Calculated properties

triclinic Al11BGe4Mg4N20 (No. 1) / r²SCAN / net moment: 0.0 μB per atom
tetragonal Mg2N2Zn(101) surface (No. 139) / r²SCAN / surface energy: 0.8 J/m²
tetragonal Be4O5Zn (No. 82) / r2SCAN+U / density: 3.93 g/cm³
Ca3Zr2Ta2O12 (P-1) / r²SCAN / volume: 13 Å³ per atom
OsO3 (Pm-3m) / r²SCAN / density: 7.63 g/cm³ / energy above competing phases: 7 meV/atom / cohesive energy: 5.21 eV/atom / states at Fermi level: 0.37 per eV per atom